DFT results

## aluminum nitride (AlN), C_N-B_Al, charge +2, Cs symmetry, local vibrational mode: the 2nd highest of 2
DFT (r2SCAN) results
share of the mode's kinetic energy (on the defect's B): 0.55
share of the mode's kinetic energy (on an N 1.51 Å from the defect's B, the higher in share of 2 such): 0.18
share of the mode's kinetic energy (on an N 1.51 Å from the defect's B, the lower in share of 2 such): 0.16
angle of the motion from the c axis (for the defect's B): 90 degrees